Computed values

DD-PBE0 on HSE06 geometries predicts that the Si–H complex (Si<sub>Hf</sub>–H<sub>i</sub>) in zircon-type hafnium silicate (charge 0, spin 1/2, about C1 symmetry, nucleus: O with 1 Si at 1.61 Å and 1 Hf at 2.15 Å, 2.54 Å from the atom with the most spin) (remark: this charge is never the stable one) has a Fermi contact hyperfine coupling a<sub>iso</sub> of ¹⁷O of -78.0 MHz, an axial component of the ¹⁷O hyperfine tensor, (A∥ − A<sub>iso</sub>)/2 of -7.78 MHz and a spin-up minus spin-down electron count in the atom's Voronoi cell of 0.058 electrons.
PBEsol on HSE06 geometries predicts that the N–vacancy complex (N<sub>O</sub>–V<sub>O</sub>) in cubic yttrium oxide (charge +2, spin 1/2, about C1 symmetry, nucleus: O with 4 Y at 2.21 to 2.34 Å, 3.28 Å from the atom with the most spin) has a Fermi contact hyperfine coupling a<sub>iso</sub> of ¹⁷O of -1.47 MHz, an axial component of the ¹⁷O hyperfine tensor, (A∥ − A<sub>iso</sub>)/2 of -2.76 MHz, an e²qQ/h for ¹⁷O of -0.91 MHz and a spin-up minus spin-down electron count in the atom's Voronoi cell of 0.017 electrons.